Within WC, Ir₈In in I4/mmm, #139 is found to have a calculated band-gap energy of 0.0 eV.
Within r²SCAN, the (001) surface of Sr2O5I in C2 (5.6 Å film) is found to have a work function Φ of 3.4 eV.
A Mn_Co center (site 3 of 5) in RuCo₅Ni₄ in Pm, #6 (x_Mn = 10%) was studied in GGA-PBEsol, where its N(E) within ~0.4 eV of EF equals 1.188 states/eV per atom, its spin polarization near the Fermi level equals -16.94 %, its total spin magnetic moment of the cell equals 22.91 μB and its max. atomic spin moment ms equals 2.601 μB.
Within PET-OMAD-S (machine-learned potential), a (101̄1) slab of CaMg₆Zn₆ in P6/mmm, #191 (8.4 Å thick) is found to have an E_surf of 0.9 J/m².
Within PET-OMAD-S (machine-learned potential), a (110) slab of TiNbRu₂ in P4/mmm, #123 (4.3 Å thick) is found to have an E_surf of 2.2 J/m².
A neutral Ir vacancy in CaIr2SiGe in I4mm (25-atom cell, from the pure elements) was studied in SCAN (remark: doubtful: it includes the strain energy of another functional's geometry), where its formation energy equals 2.1 eV.
Within HSE, an Au_Nb center in NbTe₄ in C2/c, #15 (1 out of 6) (remark: doubtful: it includes the strain energy of another functional's geometry) is found to have a substitution energy E_sub of 3.1 eV.
Within r²SCAN, TiCu₃Zn₄ in P4/mmm, #123 is found to have a N(E) within ~0.4 eV of EF of 0.468 states/eV per atom.
Within DFT-LDA, a (001) slab of LaCoGe₂ in Cmcm, #63 (8.4 Å thick) is found to have a calculated band-gap energy of 0.0 eV.
Within GGA-PBEsol, Pd7Cu5 in C2/m is found to have a mean atomic volume of 13 Å3/atom.
The (010) surface of Sc2Pd2Ge3 in Cmcm (8.8 Å film) was studied in MVS, where its work function Φ equals 4.6 eV.
Within DFT-LDA, an As_O center (next to 4 Sc) in ScO₂ in C2/m, #12 (1 out of 16) (remark: doubtful: it includes the strain energy of another functional's geometry) is found to have a substitution energy E_sub of 6.3 eV.
Li substituting for Au in Au2AgIn2Sn in P-4m2 (1 in 8) was studied in GGA-PBEsol, where its substitution energy E_sub equals 0.3 eV.
Within r2SCAN+SOC, a W_V center (site 1 of 2) in Ta₂NbV₂N₅ in P3m1, #156 (1 out of 8) is found to have a N(E) within ~0.4 eV of EF of 0.107 states/eV per atom.
Within DFT-LDA, the (010) surface of MgZrNi2 in Amm2 (8.4 Å film) (remark: doubtful: it includes the strain energy of another functional's geometry) is found to have an E_surf of 1.9 J/m².
Within r2SCAN+SOC, a neutral Ta_W center (site 1 of 2) in TaNb₃W₂C₃ in P3m1, #156 (simulation box of 36 atoms) is found to have a N(E) within ~0.4 eV of EF of 0.362 states/eV per atom.
Within HSE, a (112̄0) slab of La₂Zr₃Zn₂ in R3m, #160 (10.2 Å thick) (remark: doubtful: it includes the strain energy of another functional's geometry) is found to have an E_surf of 1.2 J/m².
A (100) slab of ScRhAu₂ in I4/mmm, #139 (5.8 Å thick) was studied in r²SCAN (remark: doubtful), where its N(E) within ~0.2 eV of EF equals 0.732 states/eV per atom.
Within MACE-MPA-0 (machine-learned potential), Y₈ON₅ in Cmmm, #65 is found to have an E_f of -1.7 eV/atom.
A neutral V_Zn center (site 1 of 4) in ZnO in R3m, #160 (simulation box of 32 atoms) was studied in MS1 (remark: doubtful: the moment doesn't fit the electron count, so bands are partly filled on this k-mesh), where its total spin magnetic moment of the cell equals 1.766 μB and its max. atomic spin moment ms equals 0.408 μB.
Within r²SCAN, a (100) slab of Ti₂RuNiGe₂ in Pmn2₁, #31 (7.6 Å thick) is found to have a mean nearest-neighbour (NN) spacing of 2.387 Å, a film thickness (nucleus to nucleus) of 6.714 Å and a shortest interatomic contact of 2.269 Å.
Within v2-sregTM, a neutral Zn-on-Pt antisite in ScPt2Zn in P4/mmm (32-atom cell) is found to have a N(E) within ~0.4 eV of EF of 0.302 states/eV per atom.
Within GGA-PBEsol, geikielite (MgTiO3) in R-3 is found to have a calculated band-gap energy of 3.6 eV. As measured, it has a band gap of 3.7 eV (geikielite).
Within r²SCAN, a (101̄1) slab of MnSn in P6/mmm, #191 (7.4 Å thick) is found to have a work function Φ of 4.3 eV.
Within r2SCAN+SOC, an As_Si center in Mn5Si3-type Nb₅Si₃ (1 out of 12) is found to have a N(E) within ~0.4 eV of EF of 0.575 states/eV per atom.
A (101̄0) slab of Zr₂TiAl₃ in P6₃/mmc, #194 (14.0 Å thick) was studied in GGA-PBEsol, where its work function Φ equals 3.9 eV.
A neutral Liᵢ center in Cs₂PaF₇ in C2/c, #15 (40-atom simulation cell, with respect to the elemental phases) was studied in SevenNet-0 (machine-learned potential), where its formation energy equals -1.4 eV.
A Se_Sb center in B₅As₃Sb₂ in C2, #5 (1 out of 6) was studied in r²SCAN, where its length of lattice vector a equals 11.02 Å, its unit-cell edge length b equals 4.951 Å, its lattice constant c equals 7.802 Å, its average distance from the impurity site to the 4 nearest atoms equals 2.183 Å and its per-atom volume change ΔV/V0 equals -1.384 %.
A (100) slab of SrPd₂InSi in P4/nmm, #129 (4.3 Å thick) was studied in r²SCAN, where its mean nearest-neighbour (NN) spacing equals 2.556 Å, its film thickness (nucleus to nucleus) equals 2.354 Å and its shortest interatomic contact equals 2.361 Å.
Within DFT-LDA, a (110) slab of FeNiZn₂ in P4/mmm, #123 (3.7 Å thick) is found to have a net spin moment of 0.6 μB/atom.
Within GGA-PBEsol, a (112̄0) slab of NaGdSe₂ in R3̄m, #166 (6.2 Å thick) is found to have an ionisation energy of 4.3 eV.
Within rVV10, a neutral Bi_Sb center (next to 3 Se and 3 Te) in Bi₄Sb₂Se₃Te₆ in P3m1, #156 (60-atom simulation cell, with respect to the elemental phases) is found to have a formation energy of -0.3 eV.